DFT results

1. LaY3PtCu3 (Pmm2): r²SCAN bulk elastic modulus 72 GPa
2. HfMo₃ (No. 71): GGA-PBEsol bulk elastic modulus 222 GPa
3. Y₃Ir₂Pd (No. 65): HSE bulk elastic modulus 122 GPa
4. Li₂ThBr₆ (No. 162): rVV10 bulk elastic modulus 17 GPa
5. Co₂Pt₂Ni₃ (No. 12): EAM (force field) bulk elastic modulus 203 GPa
6. Sc₄RhPt₂Zn (No. 166): GGA-PBEsol bulk elastic modulus 133 GPa
7. Ni₃Zn₃Ga (No. 166): MACE-MPA-0 (machine-learned potential) bulk elastic modulus 120 GPa
8. Mg2La3Ag (P4/mmm): GGA-PBEsol bulk elastic modulus 42 GPa